Ti5Re3 in P4/mmm was studied in hybrid DFT (HSE06), where its density of states N(E) averaged over approximately E_F ± 0.2 eV equals 0.868 states/eV per atom.
Tl2MgSiSe4 in No. 121 was studied in PET-OMAD-S (machine-learned potential), where its cell volume per atom equals 25.6 A^3/atom.
Within DFT (PBEsol), PtNi3Nb2 in No. 5 is found to have a cell volume per atom of 13.4 A^3/atom.
C2HgN2Te2 in No. 14 was studied in DFT-LDA, where its electron band mass equals 1.01 m_e.
Within DFT (r2SCAN), AcSr2NaTe2Se2 in No. 10 (under uniaxial strain of +3% in the [010] direction) is found to have a distance from Se to its farthest first-shell neighbor of 3.367 angstrom and an average transverse strain of -0.730 %.
ThCr2Si2-type Co2LaP2 in No. 139 (under an applied pressure of 6 GPa) was studied in DFT (PBEsol), where its lowest optical phonon frequency at Γ (imaginary shown as negative) equals 137.1 cm^-1.
Within DFT (PBEsol), Cd6Te5Se in No. 8 is found to have a cell volume per atom of 33.1 A^3/atom.
Zr3N2 in No. 166 (under uniaxial strain of -1.2% in the [1-100] direction) was studied in DFT (PBEsol), where its lowest optical phonon frequency at Γ (imaginary shown as negative) equals 108.9 cm^-1.
Within hybrid DFT (HSE06), In4BAs4Sb in No. 160 (remark: doubtful: it includes the strain energy of another functional's geometry) is found to have an enthalpy of formation of -0.01 eV atom⁻¹.
Within hybrid DFT (HSE06), Al2Ag2Mg in No. 12 is found to have a calculated electronic band gap of 0.00 eV.
Within hybrid DFT (HSE06), VWC in No. 164 is found to have an enthalpy of formation of -0.37 eV atom⁻¹.
ordered SnTe0.25Se0.25S1.5 in No. 160 was studied in PET-OMAD-S (machine-learned potential), where its bulk elastic modulus equals 37 GPa.
Within mTASK, ordered In0.5Al0.25Ga0.25P0.5Sb0.5 in No. 8 (under biaxial strain of -2.4% in the (010) plane) is found to have a calculated smallest valence-to-conduction band gap at the same k-point of 1.569 eV.
HfSnSi2O8 in No. 65 was studied in DFT (PBEsol), where its transverse sound velocity v_t of the polycrystalline aggregate equals 4.443 km s⁻¹ and its Debye characteristic temperature from elastic data equals 682.6 K.
Au2KP2 in No. 139 was studied in HISS, where its calculated electronic band gap equals 0.00 eV.
Ru2TiCN2 in No. 164 was studied in r2SCAN+SOC, where its cell volume per atom equals 9.9 A^3/atom.
Within hybrid DFT (HSE06), MgSnGe2O6 in R3 is found to have a calculated smallest valence-to-conduction band gap at the same k-point of 4.037 eV and an orientationally averaged effective hole mass (harmonic average) of 0.846 m_e.
Ti3N2 in R3m was studied in PET-MAD-S 1.6 (machine-learned potential) (remark: doubtful: the cell is unstable against strain in DFT), where its bulk elastic modulus equals 191 GPa.
TiZnLu2O6 in No. 148 was studied in DFT (PBEsol), where its orientationally averaged effective hole mass (harmonic average) equals 1.027 m_e, its Hill shear modulus equals 58.65 GPa, its Young's modulus (Voigt–Reuss–Hill average) equals 153.4 GPa, its second-order elastic constant C11 equals 272.6 GPa and its second-order elastic constant C12 equals 149.4 GPa.
BeMgSe2 in P-4m2 was studied in DFT (PBEsol), where its bulk elastic modulus equals 61 GPa.
zinc diphosphide in No. 33 was studied in DFT-LDA (remark: without LO-TO splitting), where its ω_max(Γ) equals 475 cm^-1.
PbPtLi2Sr in No. 107 was studied in DFT (r2SCAN) (remark: doubtful: two programs disagree under PBEsol), where its length of lattice vector c equals 13.42 angstrom.
Pb2TeBr2 in No. 166 was studied in r2SCAN+rVV10, where its crystal density equals 6.696 g cm⁻³, its mean distance to the closest neighbouring atom equals 3.089 angstrom, its unit-cell edge length a equals 4.502 angstrom, its length of lattice vector c equals 29.74 angstrom and its ⟨d_NN⟩ (Br site, 3-fold coordination) equals 3.050 angstrom.
Within hybrid DFT (HSE06), orthorhombic yttrium indium oxide (under biaxial strain of -0.8% in the (010) plane) is found to have a calculated smallest valence-to-conduction band gap at the same k-point of 4.326 eV.
Within PET-OMat-S (machine-learned potential), ZrCo2Ge2 in No. 139 (under biaxial strain of +1.6% in the (110) plane) (remark: without LO-TO splitting) is found to have an ω_max(Γ) of 319 cm^-1.
PdS2Cl6 in No. 2 (under an applied pressure of 2 GPa) was studied in r2SCAN+D3(BJ) (remark: doubtful: it relaxed to a cell whose proportions differ from the given one's by over 8%; without LO-TO splitting), where its ω_max(Γ) equals 503 cm^-1.
Within r2SCAN+rVV10, ordered Ga0.8Al0.2N in No. 160 (remark: doubtful: it includes the strain energy of another functional's geometry) is found to have an enthalpy of formation of -0.89 eV atom⁻¹.
Within DFT (PBEsol), AlAgPdPt in No. 99 is found to have a second-order elastic constant C13 of 145.6 GPa, a second-order elastic constant C33 of 215.4 GPa, a second-order elastic constant C44 of 78.64 GPa, a free-carrier plasma energy averaged over all directions of 6.847 eV, a ħω_p,ab of 6.350 eV and a ħω_p,c of 7.746 eV.
InLi2I3 in No. 115 (under an applied pressure of 4 GPa) was studied in hybrid DFT (HSE06), where its calculated smallest valence-to-conduction band gap at the same k-point equals 3.558 eV.
ZnCdSe2 in Cm was studied in Stillinger-Weber (force field), where its cell volume per atom equals 25.1 A^3/atom.
ZrHfCN in No. 31 was studied in DFT (r2SCAN), where its enthalpy of formation equals -1.13 eV atom⁻¹.
AlV6Ge in No. 200 was studied in hybrid DFT (HSE06), where its calculated electronic band gap equals 0.00 eV.